Calculated properties

| formula | system | functional | remark | decadic logarithm of the reactive sticking coefficient at 300 °C in the absence of blocking by the layer |
|---|---|---|---|---|
| surface reaction CH3CH2OH(ad) → CH3CH2O(ad) + H(ad) on ethylbenzene-modified Ru(0001) (1.3 molecules nm⁻²) | 1.59 nm² cell, PhEt: ethylbenzene | harmonic transition-state theory on optB88-vdW//rev-vdW-DF2 | the same calculation in rev-vdW-DF2 missed its lab check on clean surfaces' barriers; any barrier to entering the layer is left out | -1.7 |
| the reaction MoOCl4* → MoOCl3* + Cl* on Mo(110) precovered with 10.7 O per nm² | 1.12 nm² cell | harmonic transition-state theory on optB88-vdW//rev-vdW-DF2 | the same calculation in rev-vdW-DF2 missed its lab check on clean surfaces' barriers; the layer has a lower arrangement that the search missed; the barrier may be far too high, as the path may not begin at the reactant's lowest pose; the layer rearranges into a higher form than its reference, and a lower one may exist; a lower path, on which other bonds change too, may exist; may be too fast, as any rise to the separated fragments isn't counted | 0.0 |
| acac ligand detachment from Rh(acac)3* to give Rh(acac)2* + acac* on Rh(111) with H preadsorbed at 7.6 × 10¹⁴ atoms/cm² | 1.57 nm² cell, acac: acetylacetonate | harmonic transition-state theory on RPBE//rev-vdW-DF2 | any barrier to entering the layer is left out; no saddle, and the path may rise further; may be too fast, as any rise to the separated fragments isn't counted | -36.4 |